Computed values

Ti2Pd3 on Si(001); r²SCAN with HSE06 band edges (remark: this method failed its lab check); electron barrier height: 0.50 eV; hole barrier height: 0.62 eV
hexagonal InN(101̄0) with a SiO₂(110) [I4̄2d] overlayer; r²SCAN+rVV10 with HSE06 band edges; valence-band edge of SiO₂ above that of InN: -3.42 eV; conduction-band edge of SiO₂ above that of InN: 3.73 eV